Simulation summary

ordered Hf0.2Zr0.8O2 [#87], (101) slab, 8.5 Å thick by LDA (remark: doubtful: it includes the strain energy of another functional's geometry) => surface energy γ 1.5 J/m²
MnFePdNi [P4mm], (110) surface, 3.8 Å film by SevenNet-0 (machine-learned potential) => surface energy γ 1.2 J/m²
Mg3Lu [Pm-3m], (111) surface, 7.8 Å film by PET-OMat-S (machine-learned potential) => surface energy γ 0.8 J/m²
C1b MnPtSb, (110) slab, 8.7 Å thick by PET-OMat-S (machine-learned potential) => surface energy γ 1.0 J/m²
tantalum tungsten nitride (TaWN2) [#187], (11-20) slab, 5.8 Å thick by GGA-PBEsol (remark: doubtful: it includes the strain energy of another functional's geometry) => surface energy γ 2.6 J/m²
TiWAgCu2 intermetallic [#107], (110) slab, 7.7 Å thick by r²SCAN => surface energy γ 1.8 J/m²
gamma-CuI, (110) slab, 18.9 Å thick by GGA-PBEsol => surface energy γ 0.2 J/m²
L10 MnGa [#123], (110) slab, 9.4 Å thick by SevenNet-0 (machine-learned potential) => surface energy γ 1.3 J/m²
NiFe [Pmma], (001) surface, 17.2 Å film by MACE-MPA-0 (machine-learned potential) => surface energy γ 2.4 J/m²
cadmium zinc telluride (Cd2ZnTe3) [#156], (11-20) slab, 9.1 Å thick by bond-order (force field) => surface energy γ 0.6 J/m²
Th2Al intermetallic [#140], (101) slab, 6.7 Å thick by r2SCAN+SOC (remark: doubtful: it includes the strain energy of another functional's geometry) => surface energy γ 1.3 J/m²
Ge2Sb2Te5 [#2], (110) slab, 10.1 Å thick by LAK (remark: doubtful: it includes the strain energy of another functional's geometry) => surface energy γ 0.1 J/m²
potassium indium telluride (KInTe2) [#140], (101) slab, 5.7 Å thick by RPBE+D3 (remark: doubtful: it includes the strain energy of another functional's geometry) => surface energy γ 0.3 J/m²
bismuth aluminum oxide (BiAlO3) [#12], (001) slab, 13.5 Å thick by GGA-PBE => surface energy γ 0.4 J/m²
yttrium boride (YB6) [#221], (111) slab, 7.1 Å thick by PET-OMat-S (machine-learned potential) => surface energy γ 1.4 J/m²
wurtzite ZnS [#186], (10-10) slab, 6.6 Å thick by LDA => surface energy γ 0.6 J/m²
CsCl-type RbBr [Pm-3m], (110) surface, 14.4 Å film by PET-OMat-S+D3(BJ) (machine-learned potential) => surface energy γ 0.3 J/m²
aluminum antimonide (AlSb) [#216], (110) slab, 17.4 Å thick by r2SCAN+rVV10 (remark: doubtful: it includes the strain energy of another functional's geometry) => surface energy γ 0.8 J/m²
CoPdGeSi [#99], (110) slab, 7.0 Å thick by MACE-MPA-0 (machine-learned potential) => surface energy γ 0.7 J/m²
InGa2As3 [Imm2], (100) surface, 10.2 Å film by GGA-PBE => surface energy γ 0.5 J/m²
cobalt aluminum oxide (CoAlO3) [#148], (10-11) slab, 7.9 Å thick by PET-OMAD-S (machine-learned potential) => surface energy γ 2.6 J/m²
MgCdZn3Se5 [Imm2], (100) surface, 8.2 Å film by r²SCAN => surface energy γ 0.4 J/m²
orthorhombic perovskite NaTaO3 [#62], (001) slab, 8.3 Å thick by PET-OMAD-S (machine-learned potential) => surface energy γ 1.3 J/m²
cobalt arsenide (CoAs) [#62], (001) slab, 5.9 Å thick by GGA-PBE => surface energy γ 1.1 J/m²
Cu3Au-type PtCu3, (111) slab, 4.3 Å thick by GGA-PBE => surface energy γ 1.4 J/m²
ordered CdSe0.25Te0.75 [#8], (010) slab, 6.9 Å thick by MACE-MPA-0 (machine-learned potential) => surface energy γ 0.2 J/m²
ZrNb2CN2 [#71], (010) slab, 9.0 Å thick by MACE-MPA-0 (machine-learned potential) => surface energy γ 1.4 J/m²
tetragonal LaC2 [I4/mmm], (110) surface, 8.4 Å film by PET-OMAD-S (machine-learned potential) => surface energy γ 0.4 J/m²
rock-salt RbCl, (001) slab, 13.1 Å thick by LDA (remark: doubtful: it includes the strain energy of another functional's geometry) => surface energy γ 0.2 J/m²
α-PbO2-type GeO2 [#60], (100) slab, 8.7 Å thick by rigid-ion Morse (force field) => surface energy γ 2.8 J/m²
MoPt2 intermetallic [#71], (010) slab, 9.8 Å thick by PET-MAD-S 1.6 (machine-learned potential) => surface energy γ 3.0 J/m²
iridium platinum oxide (IrPtO4) [#65], (100) slab, 9.7 Å thick by GGA-PBE => surface energy γ 0.9 J/m²